First-principles data

When the band of the Ge-H stretch of GeH bonded to Ge and two Si (one mode per cell) at the reacting site after the step PH3(g) → PH2* + H* (at the two atoms of one dimer (bare Ge and bare Ge)) on (2×1) reconstruction of clean Si(001) (cell area 2.4 nm²) is calculated with r2SCAN+rVV10 (remark: the product may have lower forms), the average length of the bonds undergoing the stretching vibration is 1.537 Å and the Cartesian interatomic force constant along the bond is 15.3 eV/Å².
We ran rev-vdW-DF2 on the band of the Si-O stretch of OH bonded to Si (mixed with the motion of the slab's own bonds; 2 modes per cell) at the reacting site after the step O-H* + O-SiMe2(NMe2)* → (O)2SiMe2* + HNMe2 (earlier: SiMe2(NMe2)2 binds at O-H and loses NMe2 as HNMe2) on OH-terminated amorphous SiO₂ (4.1 OH nm⁻²) (cell area 1.5 nm²) (remark: one small patch, and a learned potential made the glass; the product may have lower forms) and found that its average length of the bonds undergoing the stretching vibration is 1.624 Å.